## Ni(111) with adsorbed NH2NH
r2SCAN+rVV10//rev-vdW-DF2 results
remark: the same calculation in rev-vdW-DF2 missed its lab check
formation energy referenced to gas-phase NH3 and H2: 0.55 eV

## Ti(N(CH3)2)2Cl adsorbed on N/Ti-terminated TiN(100)
rev-vdW-DF2 results
remark: this method missed its lab check
formation energy relative to Ti(s), CH4(g), NH3(g), HCl(g) and H2(g): -0.71 eV

## F_O defect in amorphous InGaZnO4, O site, bond lengths before defect formation: 1.86 Å to Ga, 1.97 Å to Zn, 2.21 Å to In, εF at CBM, vs. ½F2 and ½O2
HSE06 (relaxed in HSE06) results
remark: a learned potential made the glass; not checked against measurements; one site in one model
charged-state formation energy (q = +1): -0.62 eV

## SiH3SiH/HfSi(210) (Si termination, lattice parameters b < c < a)
optB88-vdW//rev-vdW-DF2 results
remark: the same calculation in rev-vdW-DF2 missed its lab check; an adsorbate has partly split
formation energy referenced to gas-phase SiH4 and H2: -1.13 eV

## ring fragment cyclo[CH2CH2CH2CH2CH] adsorbed on the Al-terminated RuAl(100) facet
r2SCAN+rVV10//rev-vdW-DF2 results
remark: the same calculation in rev-vdW-DF2 missed its lab check
formation energy referenced to gas-phase CH4 and H2: 3.87 eV

## N dopant at the O site of amorphous Ga-Zn-O with cation ratio Ga:Zn = 5:1, at an O site with original Ga–O bond lengths of 1.87, 1.93 and 1.95 Å, EF at the CBM, referenced to ½N2 and ½O2
DFT (r2SCAN) results
remark: a learned potential made the glass; not checked against measurements, and a related check on crystals missed; a single hole may be bound too weakly; one site in one model
charged-state formation energy (q = 0): 4.62 eV

## CH3C(C)C(CH3)CO adsorbed on Ru(10-15)
RPBE//rev-vdW-DF2 results
remark: the same calculation in rev-vdW-DF2 missed its lab check
formation energy w.r.t. CH4(g) + H2O(g) + H2(g): 6.66 eV

## CH3CH2CH adsorbed on Ir(211)
RPBE//rev-vdW-DF2 results
remark: the same calculation in rev-vdW-DF2 missed its lab check
formation energy referenced to gas-phase CH4 and H2: 2.03 eV